* strontium calcium chromium oxide SrCaCr2O8 in C2/m: LDA+U (remark: doubtful: it includes the strain energy of another functional's geometry) enthalpy of mixing ΔH_mix from the Imma end members CaCrO4 and SrCrO4 -0.483 meV atom⁻¹